First-principles data

Q: What does BEEF-vdW give for monoclinic TiMo₄Al [C2/m, No. 12] (uniaxial strain ε = +1.5% along [001])?
A: The density of states within about 0.2 eV of the Fermi energy is 0.841 states/eV per atom.

Q: What does PBEsol give for CoCuInSb [P2/m] (+1.6% uniaxial strain along [010], other dimensions held)?
A: The density of states within about 0.2 eV of the Fermi energy is 0.516 states/eV per atom, the strain energy is 2.156 meV per atom and the longitudinal stress in uniaxial tension (+) or compression (−) is 2.623 GPa.

Q: What does HSE06 give for tetragonal Ba₆MgAu [I4/mmm, No. 139]?
A: The volume per atom is 52 Å³ per atom.

Q: What does HSE06 give for HfPdNiAl [F-43m]?
A: The lowest ω_opt(Γ) (< 0 if imaginary) is 67.09 1/cm.